crystal & space group & system & theory & result \\
\hline
Ba4Ru2SO7 & C2/m, no. 12 & - & DFT-r2SCAN & density of states within about 0.4 eV of the Fermi level 0.536 states/eV per atom \\
Co6NiGe4 & P3m1 & - & PBEsol+SOC & density of states within about 0.4 eV of the Fermi level 1.066 states/eV per atom; largest spin moment on one atom 1.013 μB; largest orbital moment on one atom, in size 0.080 μB \\
Ta3CuAu2Zn6 & Cmmm & - & DFT-HSE06 & density of states within about 0.4 eV of the Fermi level 0.301 states/eV per atom \\
NbMnAl & P63/mmc, no. 194 & no spin & MS0 & density of states within about 0.4 eV of the Fermi level 1.221 states/eV per atom \\